First-principles data

## HfZrO4 in Pc, Al on Zr's site next to N on O's site, polar orthorhombic phase, Hf and Zr in alternate (001) planes, charge -1, spin 1/2, on the O site with 1 Hf and 2 Zr at a mean 2.11 Å, about C1 symmetry, nucleus: Zr with 6 O at 2.02 to 2.35 Å and 1 N at 2.25 Å, 2.25 Å from the atom with the most spin
DD-PBE0 on HSE06 geometries results
remark: the isotropic part is numerically unsure by about 3 MHz; the isotropic part lacks core polarization
⁹¹Zr isotropic hyperfine coupling constant: 10.1 MHz

## m-ZrO2, fluorine in an interstitial position adjacent to germanium at the zirconium position, charge 0, spin 1/2, about C1 symmetry, nucleus: Zr with 7 O at 2.08 to 2.36 Å and 1 F at 2.15 Å, 2.21 Å from the atom with the most spin
PBEsol on HSE06 geometries results
remark: a lower, rearranged state exists; the isotropic part is numerically unsure by about 3 MHz; the isotropic part lacks core polarization
⁹¹Zr isotropic hyperfine coupling constant: 10.3 MHz